[MACE-MPA-0 (machine-learned potential)] ordered Sn0.5Si0.5 (space group Pmma), (010) biaxial strain, ε_∥ = -3%, ε_⊥ = 0: energy relative to the unstrained structure = 22.79 meV atom⁻¹, half-trace of the in-plane stress tensor (compression negative) = -4.910 GPa
[PBEsol] ordered AlSe0.5S0.5, nanosheet, strained +2% along both in-plane axes: lowest ω_opt(Γ) (< 0 if imaginary) = 70.71 cm^-1
[PBEsol] ordered Si1.5Ge0.5C (space group P3m1), at a pressure of 1.5 GPa (remark: doubtful: the k-mesh, or the interpolation on it, may be too coarse): a = 3.051 Å, lattice parameter c = 19.07 Å, mean nearest-neighbour distance = 2.043 Å, longest Si–neighbour distance in the first coordination sphere = 2.627 Å
[PBEsol] SnGePb3 (space group R3m): calculated density = 7.495 g cm⁻³, mean nearest-neighbour distance = 2.795 Å, a = 4.645 Å, lattice parameter c = 57.82 Å, average nearest-neighbor distance at the 4-coordinate Pb site = 2.894 Å
[PBE] TiTaWVC2 (space group Pm), under uniaxial strain of +0.75% in the [100] direction: calculated band gap E_g = 0.00 eV
[LDA] HgZnS2 (space group P3m1), +1.6% biaxial strain in the (0001) plane, other dimensions held (remark: doubtful): energy relative to the unstrained structure = 4.804 meV atom⁻¹
[GFN1-xTB (tight binding)] SnSi5C6 (space group C2), (100) biaxial strain, ε_∥ = +2.4%, ε_⊥ = 0: orientationally averaged effective hole mass (harmonic average) = 0.806 m_0, energy relative to the unstrained structure = 19.05 meV atom⁻¹, half-trace of the in-plane stress tensor (compression negative) = 10.45 GPa
[PBE] CoPt2NiSi4 (space group Pm): heat of formation = -0.61 eV/atom